First-principles data

compound  space group  system  method  remark  result
Hf₂CSi  P6₃/mmc, No. 194  substitutional Ga impurity at the Si site (Ga_Si), 1 out of 8  r²SCAN+D3(BJ)-ATM  -  DOS within ~0.4 eV of EF 0.325 states/eV per atom
Co₃Ni  P6₃/mmc, No. 194  neutral H interstitial (Hᵢ), supercell size: 24 atoms  vdW-DF-cx  -  DOS within ~0.4 eV of EF 0.862 states/eV per atom; spin polarization near EF -54.23 %; net μ_spin per cell 32.62 Bohr magnetons; max. atomic spin moment ms 1.630 Bohr magnetons
Zr₄AlC₃  P6₃/mmc, No. 194  neutral C-on-Al antisite defect (C_Al), supercell size: 48 atoms  r2SCAN meta-GGA  -  DOS within ~0.4 eV of EF 0.247 states/eV per atom
Ba₆Mg₅Ag  Cmmm, No. 65  -  N12  -  DOS within ~0.4 eV of EF 0.970 states/eV per atom
CaPuO₄  R-3m, No. 166  -  GGA-PBEsol  doubtful  DOS within ~0.4 eV of EF 0.607 states/eV per atom; spin polarization near EF 99.99 %
SrPdAg4  F-43m  neutral Ag-on-Pd antisite, 24-atom cell  GGA-PBEsol  -  DOS within ~0.4 eV of EF 0.298 states/eV per atom
GeSi₁₂C  R3m, No. 160  -  HISS  -  DOS within ~0.4 eV of EF 0.014 states/eV per atom
Pd₁₂Ag₃Cu  P4/mmm, No. 123  -  r2SCAN meta-GGA  -  DOS within ~0.4 eV of EF 0.903 states/eV per atom
auricupride (AuCu₃)  -  -  r²SCAN+SOC  -  DOS within ~0.4 eV of EF 0.281 states/eV per atom
Sc2BiO  P4/nmm  neutral O interstitial, 32-atom cell  r²SCAN+D3(BJ)-ATM  -  DOS within ~0.4 eV of EF 0.380 states/eV per atom
Ru₇Rh₂Ni  P3m1, No. 156  substitutional Pt impurity at the Rh site (Pt_Rh) (next to 6 Rh and 6 Ru), Pt doping level: 16.7%  TM  -  DOS within ~0.4 eV of EF 1.032 states/eV per atom
famatinite Cu₃SbS₄  -  substitutional Se impurity at the Sb site (Se_Sb), 1 out of 4  HSE06 hybrid DFT  -  DOS within ~0.4 eV of EF 0.165 states/eV per atom